DFT results

r2SCAN on PBEsol geometries gives Pd on Al's site at the 1/2⟨110⟩ 60° dislocation in Al (aluminium) [Fm-3m, #225] (b = 1/2⟨110⟩, ξ ∥ ⟨110⟩, (111) glide plane, defect repeated periodically every 8.5 Å along the line) (remark: this method missed its lab check) a binding energy to the dislocation (positive if they attract) of 0.16 eV.
HSE06 predicts that Fe on Ga's site next to Sc on Ga's site in wurtzite GaN [P63mc] (charge 0, spin 5/2, about C1 symmetry, nucleus: Ga with 4 N at 1.94 to 1.95 Å, 3.21 Å from the atom with the most spin) (remark: the sign means little, as η is near 1) has a quadrupole coupling eQVzz/h of ⁶⁹Ga of -1.87 MHz and a field-gradient asymmetry η of 0.97.
r2SCAN + Landauer transport predicts that silicon at the (110) twist boundary (Σ3) of bcc tungsten (substitutional solute on the W site, 4.69 atoms nm⁻²) (remark: this method missed its lab check on pure metals' clean boundaries; the functionals differ widely on the added resistance; may not be converged) has a specific resistance added to the clean boundary's of 0.1 fΩ m², a specific resistance of 1.60 fΩ m², a mean electron reflection probability of 56.3 % and a Landauer conductance per area of 0.3511 ×10¹⁵ S/m².
r2SCAN predicts that cleavage on the (01-12) plane of TaN (tantalum(III) nitride) [P-6m2, #187] (isostructural with WC, split between atomic planes initially 0.42 Å apart, exposing N on one face and Ta on the opposite face) (remark: r2SCAN probably overstates the clean faces' magnetism) has a traction (at a rigid opening of 0.15 Å) of 40.6 GPa, a traction (at a rigid opening of 0.3 Å) of 62.4 GPa, a traction (at a rigid opening of 0.45 Å) of 71.3 GPa, a traction (at a rigid opening of 0.52 Å) of 72.2 GPa, a traction (at a rigid opening of 0.6 Å) of 71.3 GPa and a traction (at a rigid opening of 0.8 Å) of 62.9 GPa.